- (112̄0) SrZnSi surface [P6₃/mmc], film 8.5 angstroms in thickness: PBEsol electron affinity (EA) 3.16 eV
- (112̄0) InAl₃N₂P₂ surface [P3m1], film 3.5 angstroms in thickness: HSEsol electron affinity (EA) 3.61 eV
- Bi2Sb4SeTe8 [Cm], sheet, 2 layers: HSE06+D3 (remark: doubtful) electron affinity (EA) 4.20 eV
- (0 1 0) Pb₃CdSeTe₃ surface [Cm], film 6.6 angstroms in thickness: LDA electron affinity (EA) 4.27 eV
- (1 0 0) Cd₂SnGeAs₄ surface [I4̄2m], film 8.8 angstroms in thickness: r2SCAN electron affinity (EA) 4.87 eV
- CdI₂, Ag_{Cd} defect in a sheet, sublattice concentration 1/16: HISS electron affinity (EA) 6.51 eV
- Mg₂TaN₃, slab cut parallel to the (100) plane, ~10 Å thick ({11-20} of the parent hexagonal lattice), outermost Mg replaced by Ca: r2SCAN electron affinity (EA) 0.86 eV
- (1 0 0) BaMgAsF surface [P4/nmm], film 6.5 angstroms in thickness: PBEsol electron affinity (EA) 2.73 eV
- (0 0 1) LaCoO₃ surface [Pnma], film 5.4 angstroms in thickness: HSE06 electron affinity (EA) 3.78 eV
- (0 1 0) CdGa₄Bi₄S surface [R3m], film 4.4 angstroms in thickness: HSE06 electron affinity (EA) 3.46 eV
- Cs₂KI₃, slab cut parallel to the (112̄0) plane, around 10 Å thick, {110} surface in the parent cubic setting, substitutional Na on the outermost Cs sites: HSEsol electron affinity (EA) 2.20 eV
- (112̄0) ordered CdS₀.₅Te₀.₅ surface [R3m], film 6.5 angstroms in thickness: HSE06 electron affinity (EA) 3.68 eV
- (112̄0) KZnP surface [P6₃/mmc], film 4.0 angstroms in thickness: HISS electron affinity (EA) 1.25 eV
- (0 1 0) AgCdAlTe₃ surface [Cm], film 4.4 angstroms in thickness: r2SCAN+D4 electron affinity (EA) 3.14 eV
- (1 1 0) B₂CS surface [I4̄2d], film 10.2 angstroms in thickness: HSEsol electron affinity (EA) 4.24 eV
- Cs2MgI4 [I4/mmm], (100) surface, 14.5 Å film: r2SCAN electron affinity (EA) 2.43 eV
- (112̄0) Na₂Li₂SrP₂ surface [R3̄m], film 8.8 angstroms in thickness: SCAN+rVV10 electron affinity (EA) 2.40 eV
- HfO₂, slab cut parallel to the (110) plane, thickness: approx. 11 Å: PBEsol electron affinity (EA) 1.81 eV
- MgNiO3 [R-3], (0001) surface, 4.5 Å film: TASK electron affinity (EA) 2.22 eV
- (1 0 0) ordered GaP₀.₆As₀.₄ surface [C2], film 4.4 angstroms in thickness: r2SCAN electron affinity (EA) 4.62 eV
- (1 0 0) ordered Mg₀.₄Cd₀.₆Te surface [C2], film 15.3 angstroms in thickness: r2SCAN electron affinity (EA) 4.07 eV
- Mn2CoO6, neutral O vacancy (next to 1 Co and 2 Mn) in a sheet, 27-atom cell: r2SCAN (remark: not the ground state; doubtful) electron affinity (EA) 7.17 eV
- (112̄0) KTlCl₂ surface [R3m], film 6.5 angstroms in thickness: mBEEF electron affinity (EA) 1.93 eV
- (0 0 1) MgZnSi₂O₆ surface [C2/c], film 7.4 angstroms in thickness: HISS electron affinity (EA) 2.74 eV
- (112̄0) Na₂SrO₂ surface [P3̄m1], film 5.6 angstroms in thickness: HSE06 electron affinity (EA) 1.57 eV
- (0 1 0) HgSnS surface [P2₁/m], film 9.9 angstroms in thickness: PBEsol+D3(BJ) electron affinity (EA) 4.04 eV
- (0 1 0) BaAu₂GeTe₄ surface [I222], film 15.9 angstroms in thickness: LDA electron affinity (EA) 4.95 eV
- (0 0 1) Li₂WO₄-IV surface, film 12.5 angstroms in thickness: sX-LDA electron affinity (EA) 3.53 eV
- Ga3Al2SbN3As3 [P31m], (10-10) surface, 10.3 Å film: r2SCAN electron affinity (EA) 3.99 eV
- (112̄0) SrSn₂Te₃ surface [P3̄m1], film 4.5 angstroms in thickness: HSE06 electron affinity (EA) 2.75 eV
- CaTiF₆, slab cut parallel to the (001) plane, thickness ~8 Å, H replacing the outermost F atoms: HSE06 electron affinity (EA) 3.39 eV
- (1 1 0) Ge₄C surface [C2/m], film 14.4 angstroms in thickness: HSE06 electron affinity (EA) 4.20 eV